{"formula": "Sc5Ge3S", "sg": "P63/mcm", "xc": "DFT (r2SCAN)", "shortest Sc–S distance [Å]": 2.54, "shortest Sc–Ge distance [Å]": 2.82}